At the DFT-PBEsol level, Ir1 Rh1 Ta1 Zn1 in I-4m2, No. 119 shows a formation enthalpy of -0.6 eV atom⁻¹.
According to PET-OMat-S (machine-learned potential), Al2 Cu1 Ru3 in P-3m1, No. 164 has a formation enthalpy of -0.3 eV atom⁻¹.
At the TM level, Ba1 Ir4 La8 in C2/m, No. 12 (remark: doubtful: it includes the strain energy of another functional's geometry) shows a formation enthalpy of -0.4 eV atom⁻¹.
At the PET-OMat-S (machine-learned potential) level, Ta2WMn in Fm-3m shows a formation enthalpy of -0.1 eV atom⁻¹.
According to SCAN, Mo3Al2C in P4132 (remark: doubtful: it includes the strain energy of another functional's geometry) has a formation enthalpy of -0.2 eV atom⁻¹.
According to vdW-DF2, Al2 Co1 Cu1 Ru2 in P4/mmm, No. 123 (remark: doubtful: it includes the strain energy of another functional's geometry) has a formation enthalpy of -0.2 eV atom⁻¹.
According to rev-vdW-DF2, Ti3Ir2Zn3 in P-62m (remark: doubtful: it includes the strain energy of another functional's geometry) has a formation enthalpy of -0.5 eV atom⁻¹.
According to DFT-r2SCAN, Bi1 K4 O12 Ta3 in Im-3m, No. 229 has a formation enthalpy of -2.5 eV atom⁻¹.